Computed values

When a defect pair of Ge incorporated on the La sublattice and Hf incorporated on the La sublattice in A-type La2O3 (defect charge of +2) is calculated with r2SCAN (remark: such values missed their lab check), the initial-state O 1s core-level binding-energy shift relative to the perfect crystal, averaged over 2 atoms 4.4 Å from the defect center is -0.20 eV and the O 1s E_B(defective) − E_B(pristine) in the initial-state picture for an atom 5.2 Å from the defect centre is -0.20 eV.

When a defect pair of Mg incorporated on the Zr sublattice and N incorporated on the O sublattice in m-O2Zr (q = +3, 3-fold coordinated O site, host O–Zr bond lengths 2.05–2.16 Å) is calculated with r2SCAN (remark: such values missed their lab check), the O 1s E_B(defective) − E_B(pristine) in the initial-state picture for an atom 4.1 Å from the defect centre is 0.41 eV, the O 1s E_B(defective) − E_B(pristine) in the initial-state picture for an atom 4.9 Å from the defect centre is 0.86 eV and the O 1s E_B(defective) − E_B(pristine) in the initial-state picture for an atom 5.4 Å from the defect centre is 0.75 eV.

We ran r2SCAN on a defect pair of La incorporated on the Hf sublattice and Cu in an interstitial position in monoclinic HfO2 [P2_1/c, #14] (defect charge of 0) (remark: such values missed their lab check) and found that its initial-state chemical shift of the oxygen 1s binding energy, referenced to the perfect lattice, for the atom with the higher value of 2 distinct kinds lying 3.2 Å from the centre of the defect is 0.62 eV, its initial-state O 1s BE shift vs. pristine bulk (one atom at 3.4 Å from the defect center, lower-valued of 2 distinct environments there) is -0.18 eV, its initial-state chemical shift of the oxygen 1s binding energy, referenced to the perfect lattice, for the atom with the higher value of 2 distinct kinds lying 3.4 Å from the centre of the defect is 0.07 eV, its O 1s E_B(defective) − E_B(pristine) in the initial-state picture for an atom 3.7 Å from the defect centre is 0.07 eV, its O 1s E_B(defective) − E_B(pristine) in the initial-state picture for an atom 3.8 Å from the defect centre is -0.20 eV and its O 1s E_B(defective) − E_B(pristine) in the initial-state picture for an atom 4.2 Å from the defect centre is -0.23 eV.